Crystal; System; Theory; Remark; Change in defect formation energy at -1.5% volumetric strain under hydrostatic deformation, charge state -1, Fermi level at the VBM [meV]; Change in defect formation energy at +1.5% volumetric strain under hydrostatic deformation, charge state -1, Fermi level at the VBM [meV]; E_form(ε_biax = -2%) − E_form(ε_biax = 0), (001) plane, q = -1, EF = EV [meV]; E_form(ε_biax = +2%) − E_form(ε_biax = 0), (001) plane, q = -1, EF = EV [meV]; ΔE_form (-1% strain, uniaxial stress ∥ [100], q = -1, EF at VBM, most stable orientation) [meV]; ΔE_form (+1% strain, uniaxial stress ∥ [100], q = -1, EF at VBM, most stable orientation) [meV]
α-quartz SiO2; nitrogen incorporated on the oxygen sublattice, lowest-energy configuration for each charge state; HSE; not checked against measurements; 14; -18; 47; -64; 6; -32